First-principles data

GGA-PBE gives CoNi3Si8 (space group Cmmm) ((001) biaxial strain, ε = +2%) a unit cell dimension a of 7.815 Å, a unit cell dimension b of 11.02 Å, a length of lattice vector c of 3.766 Å, a crystal density of 4.708 g/cm^3, a ⟨dNN⟩ of 2.344 Å and a minimum first-shell distance around Co of 2.326 Å.
GGA-PBEsol predicts that SrCa2F6 (space group P-3m1) has a unit cell dimension a of 3.921 Å, a length of lattice vector c of 9.566 Å, a crystal density of 3.674 g/cm^3, a ⟨dNN⟩ of 2.349 Å, a minimum first-shell distance around F of 2.310 Å and a longest F bond length in the first coordination shell of 2.774 Å.